Calculated properties

With DFT-r2SCAN, we obtain for a Zn atom (neighbours O at 1.87, 1.91 and 1.96 Å; nearest metal Ga at 3.02 Å; 2.51 Å from the defect) at an O vacancy with one H 2.2 Å away (charge 0; as H on metal; the missing O was bonded to 2 Ga and 1 Zn; the metals nearest to the vacant site are Ga at 1.9 Å, Zn at 2.5 Å, Ga at 2.7 Å, Zn at 3.1 Å and Zn at 3.2 Å) in non-crystalline In–Ga–Zn oxide with [In]:[Ga]:[Zn] = 1:1:2 (remark: a learned potential made the glass; this form is never the stable one in HSE06) a net s spin on the atom (in its PAW sphere) of 0.005 electrons, a net p spin on the atom (in its PAW sphere) of 0.009 electrons and a net d spin on the atom (in its PAW sphere) of 0.008 electrons.
Calculations on an In atom (neighbours O at 2.10, 2.19, 2.20, 2.21 and 2.28 Å; H at 2.01 Å; nearest metal Zn at 3.17 Å; 2.01 Å from the defect) at an O vacancy holding one H (charge 0; as H on metal; the missing O was bonded to 3 In and 1 Zn; nearest metals In at 2.0 Å, In at 2.1 Å, In at 2.4 Å, Zn at 2.5 Å and Zn at 3.5 Å) in non-crystalline In–Ga–Zn oxide with [In]:[Ga]:[Zn] = 2:1:1 with LAK on r2SCAN geometries (remark: a learned potential made the glass; it may ionize in a larger cell; this form is never the stable one in HSE06) yield a net s spin on the atom (in its PAW sphere) of 0.023 electrons, a net p spin on the atom (in its PAW sphere) of 0.021 electrons and a net d spin on the atom (in its PAW sphere) of 0.007 electrons.
Calculations on an H atom (neighbours Ga at 1.70 Å (which has 5 O), Ga at 1.76 Å (4 O); nearest O at 2.37 and 2.40 Å) at an O vacancy holding one H (charge 0; as H on metal; the missing O was bonded to 4 Ga; nearest metals Ga at 1.7 Å, Ga at 2.0 Å, Ga at 2.1 Å, Ga at 2.1 Å and Ga at 3.3 Å) in amorphous indium gallium oxide with an atomic In:Ga ratio of 1:2 with DFT-r2SCAN (remark: a learned potential made the glass; this form is never the stable one in HSE06) yield a net s spin on the atom (in its PAW sphere) of 0.003 electrons.
Calculations on an O atom (neighbours Ga at 1.82 Å (which has 4 O), In at 2.10 Å (4 O), In at 2.12 Å (5 O); 3.36 Å from the defect) at an O vacancy with one H 3.8 Å away (charge 0; as H on metal; the missing O was bonded to 1 In and 2 Zn; the metals nearest to the vacant site are Zn at 1.8 Å, In at 1.9 Å, Zn at 2.1 Å, Zn at 2.5 Å and Zn at 3.2 Å) in underdense amorphous InGaZnO4 of density 5.24 g/cm³ with HSE06 on r2SCAN geometries (remark: a learned potential made the glass; this form is never the stable one in HSE06) yield a net s spin on the atom (in its PAW sphere) of 0.007 electrons and a net p spin on the atom (in its PAW sphere) of 0.056 electrons.
With LAK on r2SCAN geometries, we obtain for an H atom (neighbours In at 1.89 Å (which has 4 O), In at 2.06 Å (5 O), In at 2.20 Å (5 O); nearest O at 2.48 and 2.66 Å) at an O vacancy holding one H (charge 0; as H on metal; the missing O was bonded to 4 In; nearest metals In at 2.1 Å, In at 2.1 Å, In at 2.1 Å, In at 2.6 Å and In at 2.9 Å) in non-crystalline In–Ga–Zn oxide with [In]:[Ga]:[Zn] = 3:2:1 (remark: a learned potential made the glass; it may ionize in a larger cell; this form is never the stable one in HSE06) a net s spin on the atom (in its PAW sphere) of 0.005 electrons.
Calculations on an O atom (neighbours Zn at 1.94 Å (which has 4 O), In at 2.13 Å (4 O), In at 2.13 Å (5 O); 3.48 Å from the defect) at an O vacancy holding one H (charge 0; as H on metal; the missing O was bonded to 2 In and 1 Zn; nearest metals In at 1.9 Å, Zn at 2.0 Å, In at 2.5 Å, Ga at 3.3 Å and In at 3.5 Å) in non-crystalline In–Ga–Zn oxide with [In]:[Ga]:[Zn] = 3:1:1 with LAK on r2SCAN geometries (remark: a learned potential made the glass; it may ionize in a larger cell; this form is never the stable one in HSE06) yield a net s spin on the atom (in its PAW sphere) of 0.003 electrons and a net p spin on the atom (in its PAW sphere) of 0.036 electrons.
Calculations on an O atom (neighbours Ga at 1.79 Å (which has 3 O), Ga at 1.84 Å (5 O), Ga at 2.22 Å (5 O); 4.27 Å from the defect) at an O vacancy holding one H (charge 0; as H on metal; the missing O was bonded to 4 Ga; nearest metals Ga at 1.9 Å, Ga at 2.1 Å, Ga at 2.5 Å, Ga at 2.5 Å and Ga at 2.6 Å) in amorphous indium gallium oxide with an atomic In:Ga ratio of 1:5 with LAK on r2SCAN geometries (remark: a learned potential made the glass; it may ionize in a larger cell; this form is never the stable one in HSE06) yield a net s spin on the atom (in its PAW sphere) of 0.009 electrons and a net p spin on the atom (in its PAW sphere) of 0.051 electrons.
With HSE06 on r2SCAN geometries, we obtain for a Ga atom (neighbours O at 1.87, 1.89, 1.92, 1.95 and 2.19 Å; nearest metal Zn at 2.85 Å; 4.44 Å from the defect) at an O vacancy holding one H (charge 0; as H on metal; the missing O was bonded to 2 Ga and 1 Zn; nearest metals Ga at 1.8 Å, Ga at 1.8 Å, Ga at 3.5 Å, Zn at 3.6 Å and Zn at 3.6 Å) in amorphous gallium zinc oxide with an atomic Ga:Zn ratio of 1:1 (remark: a learned potential made the glass; this form is never the stable one in HSE06) a net s spin on the atom (in its PAW sphere) of 0.002 electrons, a net p spin on the atom (in its PAW sphere) of 0.001 electrons and a net d spin on the atom (in its PAW sphere) of 0.000 electrons.